We ran PBE+D3 on La2S2Te [I4/mmm, tetragonal] and found that its hole mass (harmonic mean over directions) is 0.360 m_e. When ZrTe [P-6m2, hexagonal] is calculated with MACE-MPA-0 (machine-learned potential), the lowest optical phonon at the zone centre (negative if imaginary) is 174.5 cm⁻¹.